Calculations on PtSr on amorphous SiO2 with DFT-r2SCAN (remark: a learned potential made the glass) yield an effective work function (EWF) of 3.05 eV, an electrode work function (WF) after interface cleavage of 2.41 eV and a work per unit area to separate the interface without relaxation of 1.96 J m-2.
Calculations on Ta3Sn on amorphous HfO2 with DFT-r2SCAN (remark: a learned potential made the glass; this method failed a lab check: effective work function on HfO₂) yield an effective work function (EWF) of 4.13 eV.
Calculations on a Mo3Nb/a-HfO2 stack with DFT-r2SCAN (remark: a learned potential made the glass; this method failed a lab check: effective work function on HfO₂) yield an effective work function (EWF) of 3.85 eV.
Calculations on a Mo3Pt/a-ZrO2 stack with DFT-r2SCAN (remark: a learned potential made the glass; this method failed a lab check: effective work function on HfO₂) yield an effective work function (EWF) of 4.17 eV.
With DFT-r2SCAN, we obtain for a GaY/a-ZrO2 stack (remark: a learned potential made the glass; this method failed a lab check: effective work function on HfO₂) an effective work function (EWF) of 3.62 eV.
With DFT-r2SCAN, we obtain for a MgNi/a-Al2O3 stack (remark: a learned potential made the glass; this method failed a lab check: effective work function on HfO₂) an effective work function (EWF) of 3.39 eV.
With DFT-r2SCAN, we obtain for a Zr3W/a-SiO2 stack (remark: a learned potential made the glass) an effective work function (EWF) of 3.58 eV, an electrode work function (WF) after interface cleavage of 3.32 eV and a work per unit area to separate the interface without relaxation of 3.00 J m-2.
With DFT-r2SCAN, we obtain for an InTc/a-Al2O3 stack (remark: a learned potential made the glass; this method failed a lab check: effective work function on HfO₂) an effective work function (EWF) of 4.09 eV.
Calculations on Rh3Sn on amorphous HfO2 with DFT-r2SCAN (remark: a learned potential made the glass; this method failed a lab check: effective work function on HfO₂) yield an effective work function (EWF) of 4.46 eV.
With DFT-r2SCAN, we obtain for an IrNb/a-SiO2 stack (remark: a learned potential made the glass) an effective work function (EWF) of 3.99 eV, an electrode work function (WF) after interface cleavage of 3.98 eV and a work per unit area to separate the interface without relaxation of 1.85 J m-2.
With DFT-r2SCAN, we obtain for VY on amorphous HfO2 (remark: a learned potential made the glass; this method failed a lab check: effective work function on HfO₂) an effective work function (EWF) of 3.36 eV.
With DFT-r2SCAN, we obtain for a CoZr/a-HfO2 stack (remark: a learned potential made the glass; this method failed a lab check: effective work function on HfO₂) an effective work function (EWF) of 3.45 eV.
With DFT-r2SCAN, we obtain for a GaTa/a-HfO2 stack (remark: a learned potential made the glass; this method failed a lab check: effective work function on HfO₂) an effective work function (EWF) of 3.87 eV.
With DFT-r2SCAN, we obtain for a HfLa/a-ZrO2 stack (remark: a learned potential made the glass; this method failed a lab check: effective work function on HfO₂) an effective work function (EWF) of 3.58 eV.
With DFT-r2SCAN, we obtain for an AuTi/a-HfO2 stack (remark: a learned potential made the glass; this method failed a lab check: effective work function on HfO₂) an effective work function (EWF) of 3.65 eV.
With DFT-r2SCAN, we obtain for W3Nb on amorphous SiO2 (remark: a learned potential made the glass) an effective work function (EWF) of 4.18 eV, an electrode work function (WF) after interface cleavage of 3.88 eV and a work per unit area to separate the interface without relaxation of 2.43 J m-2.
Calculations on Al3Au on amorphous SiO2 with DFT-r2SCAN (remark: a learned potential made the glass) yield an effective work function (EWF) of 4.17 eV, an electrode work function (WF) after interface cleavage of 4.19 eV and a work per unit area to separate the interface without relaxation of 0.999 J m-2.
Calculations on an AlHf/a-ZrO2 stack with DFT-r2SCAN (remark: a learned potential made the glass; this method failed a lab check: effective work function on HfO₂) yield an effective work function (EWF) of 3.78 eV.
Calculations on a MgTi/a-HfO2 stack with DFT-r2SCAN (remark: a learned potential made the glass; this method failed a lab check: effective work function on HfO₂) yield an effective work function (EWF) of 3.46 eV.
Calculations on a Pt/a-HfSiO4 stack with DFT-r2SCAN (remark: a learned potential made the glass; this method failed a lab check: effective work function on HfO₂) yield an effective work function (EWF) of 5.32 eV.
Calculations on an AlCr/a-Al2O3 stack with DFT-r2SCAN (remark: a learned potential made the glass; this method failed a lab check: effective work function on HfO₂) yield an effective work function (EWF) of 3.67 eV.
Calculations on TiTl on amorphous Al2O3 with DFT-r2SCAN (remark: a learned potential made the glass; this method failed a lab check: effective work function on HfO₂) yield an effective work function (EWF) of 3.90 eV.
With DFT-r2SCAN, we obtain for a Cd3Fe/a-Al2O3 stack (remark: a learned potential made the glass; this method failed a lab check: effective work function on HfO₂) an effective work function (EWF) of 3.92 eV.
With DFT-r2SCAN, we obtain for an IrTl/a-HfO2 stack (remark: a learned potential made the glass; this method failed a lab check: effective work function on HfO₂) an effective work function (EWF) of 4.05 eV.